Calculated properties

With hybrid DFT (HSE06), we obtain for Ti2Cr2C3N [R-3m] a N(E) within ~0.2 eV of E_F of 0.295 states/eV per atom.
With MS-PBEl, we obtain for a (100)-oriented surface of intermetallic Sr2CaAu [Pnma, No. 62] (11.9 Å slab) a N(E) within ~0.2 eV of E_F of 0.883 states/eV per atom.
Calculations on the (10-10) surface of La3Pd2CuAl3 [P-62m] (6.3 Å film) with DFT (r2SCAN) yield a N(E) within ~0.2 eV of E_F of 0.599 states/eV per atom.
Calculations on a (10-10)-oriented surface of intermetallic Fe2Co2PtNi [P-3m1, No. 164] (10.5 Å slab) with BEEF-vdW yield a N(E) within ~0.2 eV of E_F of 0.727 states/eV per atom, a spin polarization near the Fermi level of -57.92 % and a largest atomic spin magnetic moment of 2.972 μ_B.